Computed values

We ran r2SCAN on CsK2PdF5 (P4/mbm) and found that its second-order elastic constant C11 is 47.5 GPa, its second-order elastic constant C12 is 20.6 GPa, its second-order elastic constant C13 is 22.8 GPa, its second-order elastic constant C33 is 59.3 GPa, its second-order elastic constant C44 is 18.9 GPa and its second-order elastic constant C66 is 14.9 GPa.
When C9H12O5 (P2_1) is calculated with r2SCAN+rVV10 shifted to the HSE06 gap, the index of refraction at 589 nm along a principal axis tilted 3° from a is 1.57, the refractive index along the b axis at 589 nm is 1.59 and the refractive index approximately perpendicular to (001) at a wavelength of 589 nm is 1.62.
We ran r2SCAN+rVV10 on gallium aluminum telluride (GaAlTe2) (P-6m2) and found that its bulk modulus B is 26 GPa.
When the Ba-Ni-In compound BaNiIn3 (I4mm) is calculated with r2SCAN, the EFG V_zz (Ba) is 4.90 ×10²¹ V/m², the electric field gradient asymmetry η at the barium nucleus is 0.00, the magnitude of the Ba quadrupole coupling constant is 28.0 MHz and the position of the highest-frequency peak in the barium NQR spectrum is 14.0 MHz.
When Ba4YSbO8 (Cmmm) is calculated with r2SCAN, the hole effective mass along b is 2.5 m0, the a-axis hole effective mass is 14 m0 and the hole effective mass along the c axis is 16 m0.
When the Sr-Ni-Cu compound Sr2NiCu (P6_3/mmc) is calculated with r2SCAN+rVV10, the bulk modulus B is 28 GPa.
When AuSnSbTe3 (P2_1/m) is calculated with r2SCAN+rVV10, the electron effective mass perpendicular to the bc plane is 0.17 m0, the electron effective mass along [010] is 0.22 m0 and the electron effective mass along the c axis is 0.30 m0.
We ran r2SCAN on the Sr-Rh-Pb compound Sr3Rh4Pb13 (Pm-3n) and found that its optical dielectric constant (real part, 633 nm) is -6.7 and its ε_2 at 633 nm is 23.
When the Ta-Cr-Mn compound Ta5CrMn4 (P4/mmm) is calculated with r2SCAN, the calculated band gap is 0.00 eV.
We ran r2SCAN+rVV10 on anti-PbCl2-type cesium sulfide and found that its E_hull is 0.0 meV atom⁻¹, its cohesive energy of the solid is 2.82 eV per atom and its volumetric mass density is 4.23 g/cc. In experiments on Cs2S (Pnma), the cohesive energy is 2.74 eV per atom (heats of formation) and the density is 4.15 g/cm³ (pycnometric).
When the Sr-Ag-Zn-Sn compound Sr2Ag4ZnSn3 (P-4m2) is calculated with r2SCAN, the average volume per atom is 24.5 A^3/atom.
When Tl2PbGeCl6 (C2/m) is calculated with r2SCAN+rVV10, the EFG V_zz (Tl) is -5.13 ×10²¹ V/m², the electric field gradient asymmetry η at the thallium nucleus is 0.27, the EFG V_zz (Pb) is 5.76 ×10²¹ V/m², the electric field gradient asymmetry η at the lead nucleus is 0.82, the EFG V_zz (Ge) is 0.72 ×10²¹ V/m² and the electric field gradient asymmetry η at the germanium nucleus is 0.78.